Simulation summary

[PBEsol on HSE06 geometries] theta-alumina, H_i-H_i associate, charge -1, spin 1/2, about C1 symmetry, nucleus: Al with 4 O at 1.76 to 1.83 Å and 1 H at 2.00 Å, 2.0 Å from the atom with the most spin (remark: this charge is never the stable one): ²⁷Al C_Q = 5.66 MHz, Voronoi atomic spin population ρ = 0.035 electrons
[DD-PBE0 on HSE06 geometries] aluminum nitride (AlN), Sc_Al-Zr_Al associate, charge -1, spin 1, about Cs symmetry, nucleus: Al with 4 N at 1.83 to 1.90 Å, 3.24 Å from the atom with the most spin, mean of 2 alike (remark: the sign means little, as η is near 1): ²⁷Al C_Q = -3.04 MHz